Simulation summary

* gas-phase dissociation Hf(NH2)2(NMe2)2 → Hf(NH2)(NMe2)2 + NH2: B2GP-PLYP-D3(BJ)//ωB97X-D3(BJ) (remark: not checked against measurements) BDE at 0 K 4.59 eV
* gas-phase dissociation Nb(OEt)3 → Nb(OEt)2 + OEt: B2GP-PLYP-D3(BJ)//ωB97X-D3(BJ) (remark: not checked against measurements; a structure keeps a stray imaginary mode) BDE at 0 K 4.27 eV
* gas-phase dissociation GaMe(SH) → Ga(SH) + CH3: r²SCAN-D4//ωB97X-D3(BJ) (remark: not checked against measurements) BDE at 0 K 1.17 eV
* gas-phase dissociation InCl2(NMe2) → InCl(NMe2) + Cl: r²SCAN-D4//ωB97X-D3(BJ) (remark: not checked against measurements) BDE at 0 K 3.59 eV